Fm-3m Ni (111) on a Fm-3m NiO (100) substrate by r2SCAN+rVV10 (remark: this method failed a lab check: work of separation) => work of separation W_sep 2.02 J m⁻²
Pbcm TlF (100) on a Pnnm FeSe2 (001) substrate by r2SCAN+rVV10 => work of separation W_sep 0.38 J m⁻², smallest cross-interface atomic separation 2.84 Å, interface dipole potential step ΔV -0.78 eV
Fm-3m MgO (100) on a P2_1/c NdPO4 (011) substrate by r2SCAN+rVV10 => work of separation W_sep 0.53 J m⁻², smallest cross-interface atomic separation 2.00 Å, interface dipole potential step ΔV -0.77 eV
La-terminated La2SiO5 (010)/Pt (001) interface by r2SCAN+rVV10 (remark: this method failed a lab check: a work of adhesion's change between two substrates) => work of separation W_sep 1.22 J m⁻², work of adhesion (capped at twice the metal surface energy) 1.22 J m⁻², wetting angle θ 121 deg
P-6m2 TaN (10-11) on a P4/nmm CaHCl (001) substrate by r2SCAN+rVV10 (remark: this method failed a lab check: work of separation) => work of separation W_sep 0.97 J m⁻²
Pnma NiSi (001) on a P6_3/mmc BaAgSb (10-10) substrate by r2SCAN+rVV10 (remark: this method failed a lab check: work of separation) => work of separation W_sep 1.22 J m⁻²
Pnma Ni2Ge (101) on an I-42d CuPN2 (100) substrate by r2SCAN+rVV10 (remark: this method failed a lab check: work of separation) => work of separation W_sep 2.55 J m⁻²
P-3m1 ZrS2 (0001) on a P2_1/c Ba3P14 (10-1) substrate by r2SCAN+rVV10 => work of separation W_sep 0.24 J m⁻², smallest cross-interface atomic separation 2.60 Å, interface dipole potential step ΔV 1.24 eV
R-3c Al2O3 (01-12) on a Pnma Ca2Si (001) substrate by r2SCAN+rVV10 => work of separation W_sep 1.14 J m⁻², smallest cross-interface atomic separation 2.32 Å, interface dipole potential step ΔV 0.37 eV
Pnnm In4Se3 (010) on an I4/mcm CsN3 (110) substrate by r2SCAN+rVV10 => work of separation W_sep 0.09 J m⁻², smallest cross-interface atomic separation 3.66 Å, interface dipole potential step ΔV 0.62 eV
P6_3/mmc WS2 (0001) on a P6_3mc InN (11-20) substrate by r2SCAN+rVV10 => work of separation W_sep 0.45 J m⁻², smallest cross-interface atomic separation 2.96 Å, interface dipole potential step ΔV -0.42 eV
Fm-3m TiC (100) on a Fm-3m NbN (100) substrate by r2SCAN+rVV10 => work of separation W_sep 4.15 J m⁻², smallest cross-interface atomic separation 2.16 Å, contact potential difference (CPD) 1.28 eV
Pnma Ru4Si3 (010) on a P6_322 BaAl2O4 (10-10) substrate by r2SCAN+rVV10 (remark: this method failed a lab check: work of separation) => work of separation W_sep 1.47 J m⁻²
Ni2B (101)/Fe (110) interface by r2SCAN+rVV10 => work of separation W_sep 4.59 J m⁻², work of adhesion (capped at twice the metal surface energy) 4.59 J m⁻², wetting angle θ 52 deg, interface spacing 1.78 Å
P4/nmm ZrSiS(001) on P4/nmm LaOCl(001) by r2SCAN+rVV10 (remark: this method failed a lab check: work of separation) => work of separation W_sep 0.23 J m⁻²
P-4m2 Si3Ge(112) [diamond structure (110)] on I4/m CsAgO(110) by r2SCAN+rVV10 => work of separation W_sep 0.62 J m⁻², smallest cross-interface atomic separation 1.66 Å, interface dipole potential step ΔV 2.85 eV